Compound  Space group  System  Functional  Remark  ²⁹Si isotropic hyperfine coupling constant [MHz]  ²⁹Si dipolar hyperfine coupling T (A∥ = a_iso + 2T) [MHz]
4H-SiC  -  B–Be complex (B_C–Be_Si), 4H polytype, charge 0, spin 1/2, on the hexagonal site of Si and the quasi-cubic site of C, about Cs symmetry, nucleus: Si with 4 C at 1.86 to 1.90 Å, 3.68 Å from the atom with the most spin, mean of 2 alike  DD-PBE0 on HSE06 geometries  this charge is never the stable one; probably depends on the cell's size; the isotropic part lacks core polarization  9.02  -0.61
α-quartz SiO2  P3221  B on Si's site next to interstitial Na, charge -1, spin 1/2, about C1 symmetry, nucleus: Si with 4 O at 1.66 to 1.75 Å, with the most spin  DD-PBE0 on HSE06 geometries  this charge is never the stable one; the isotropic part lacks core polarization  -998  -39.7
hexagonal La2O3  -  Si-on-La substitution (Si_La), charge 0, spin 1/2, about Cs symmetry, nucleus: Si with 4 O at 1.65 to 1.68 Å, part of the defect, 3.95 Å from the atom with the most spin  DD-PBE0 on HSE06 geometries  this charge is never the stable one; probably depends on the cell's size; the isotropic part lacks core polarization  -16.7  -0.36
diamond cubic Si  Fd-3m  Bi–Zn complex (Bi_Si–Zn_Si), charge 0, spin 1/2, about Cs symmetry, nucleus: Si with 1 Zn at 2.33 Å and 3 Si at 2.33 to 2.35 Å, 4.03 Å from the atom with the most spin, mean of 2 alike  DD-PBE0 on HSE06 geometries  probably depends on the cell's size; rough, as it's sensitive to the k-mesh; the isotropic part lacks core polarization  -5.64  -5.09